Calculated properties

compound & system & theory & remark & result \\
\hline
reaction Ru(C2H5)Cp(CO)2* + H* → RuCp(CO)2* + C2H6* on Ru(0001) & - & harmonic transition-state theory on rev-vdW-DF2 & this method missed its lab check on barriers & log10 of the forward rate constant in s⁻¹ at 200 °C, per site at unit coverages 1.2; log10 of the forward rate constant in s⁻¹ at 300 °C, per site at unit coverages 3.3; log10 of the forward rate constant in s⁻¹ at 400 °C, per site at unit coverages 4.9; base-10 logarithm of the per-site reverse rate constant in s⁻¹ at 300 °C and unit coverages -5.8 \\
the reaction MoCpCl* → MoCl* + (Cp)* on Mo(110) & - & harmonic transition-state theory on optB88-vdW//rev-vdW-DF2 & the same calculation in rev-vdW-DF2 missed its lab check on barriers & lg(k$_{fwd}$/s⁻¹) at 200 °C 8.4; lg(k$_{fwd}$/s⁻¹) at 300 °C 9.2; lg(k$_{fwd}$/s⁻¹) at 400 °C 9.7; base-10 logarithm of the per-site reverse rate constant in s⁻¹ at 300 °C and unit coverages 11.7 \\
Al(CH$_3$)$_3$F* dissociation to Al(CH$_3$)$_3$* + F* at the (111) surface of rhodium & - & harmonic transition-state theory on rev-vdW-DF2 & this method missed its lab check on barriers; a bond is so stretched that an adsorbate may be little more than its pieces; a pose with a barely broken bond is lower; only an estimate, as no saddle converged & lg(k$_{fwd}$/s⁻¹) at 200 °C 9.4; lg(k$_{fwd}$/s⁻¹) at 300 °C 9.8; lg(k$_{fwd}$/s⁻¹) at 400 °C 10.1 \\
H-transfer step from adsorbed (CH3)2NNH2 to the Ir(111) surface, (CH3)2NNH2* → CH3N(CH2)NH2* + H* & - & harmonic transition-state theory on r2SCAN+rVV10//rev-vdW-DF2 & the same calculation in rev-vdW-DF2 missed its lab check on barriers & lg(k$_{fwd}$/s⁻¹) at 200 °C 6.7; lg(k$_{fwd}$/s⁻¹) at 300 °C 7.9; lg(k$_{fwd}$/s⁻¹) at 400 °C 8.7; base-10 logarithm of the per-site reverse rate constant in s⁻¹ at 300 °C and unit coverages 2.8; log10 of the reaction probability per gas-surface collision at 300 °C 0.0 \\
the reaction CF2O* → CFO* + F* on W(110) & - & harmonic transition-state theory on RPBE//rev-vdW-DF2 & the saddle is mainly another motion than the bond's breaking & lg(k$_{fwd}$/s⁻¹) at 200 °C 11.0; lg(k$_{fwd}$/s⁻¹) at 300 °C 11.2; lg(k$_{fwd}$/s⁻¹) at 400 °C 11.3; base-10 logarithm of the per-site reverse rate constant in s⁻¹ at 300 °C and unit coverages -5.3; log10 of the reaction probability per gas-surface collision at 300 °C -2.2 \\
reaction AlCl3(a) → AlCl2(a) + Cl(a) on Al-terminated γ-TiAl(110) & - & harmonic transition-state theory on RPBE//rev-vdW-DF2 & - & lg(k$_{fwd}$/s⁻¹) at 200 °C 10.2; lg(k$_{fwd}$/s⁻¹) at 300 °C 10.6; lg(k$_{fwd}$/s⁻¹) at 400 °C 11.0; base-10 logarithm of the per-site reverse rate constant in s⁻¹ at 300 °C and unit coverages 11.2; log10 of the reaction probability per gas-surface collision at 300 °C 0.0 \\
the reaction TiF4* → TiF3* + F* on Si-terminated C54-TiSi2(111) precovered with 8.8 Si per nm² & 1.36 nm² cell & harmonic transition-state theory on r2SCAN+rVV10//rev-vdW-DF2 & the same calculation in rev-vdW-DF2 missed its lab check on clean surfaces' barriers; DFT didn't follow the whole path; the saddle is mainly another motion than the bond's breaking & lg(k$_{fwd}$/s⁻¹) at 200 °C 6.1; lg(k$_{fwd}$/s⁻¹) at 300 °C 7.1; lg(k$_{fwd}$/s⁻¹) at 400 °C 7.7; base-10 logarithm of the per-site reverse rate constant in s⁻¹ at 300 °C and unit coverages 5.9; log10 of the reaction probability per gas-surface collision at 300 °C -5.5 \\